formula  space group  system  theory  result
Re4As5S4  F-43m, #216  -  r2SCAN  heat of formation -0.4 eV atom⁻¹
Au4Pd3Y2  Cmcm, #63  spin-paired calculation  r2SCAN  atomic volume 19 Å³/atom